## ordered chalcopyrite SnZnP₂, neutral v_Zn defect, Zn-rich
r²SCAN results
defect formation energy: 3.29 eV

## Ni₇Mo₆(011̄2) in R3̄m
r²SCAN results
work function: 4.58 eV

## ScY₂N₃ in P3̄m1
r2SCANh results
volume: 13.5 Å³/atom

## InHoGe₂O₇ in C2
HSE results
volume: 13.4 Å³/atom

## Al₃Fe(1 1 2) in P4₂/mnm, NM calculation
r2SCAN+rVV10 results
remark: may be polar
surface energy: 2.15 J/m2

## SnSb₃ in R3̄m
r2SCAN+rVV10 results
shear modulus: 20 GPa
Young's modulus: 51 GPa

## Ga₁₁ZnCo₄ in P2/m
RPBE results
adsorption energy of H by RPBE: -0.28 eV

## InNi₈Pb₇I₈O₄₈ in P1
r²SCAN results
volume: 13.3 Å³/atom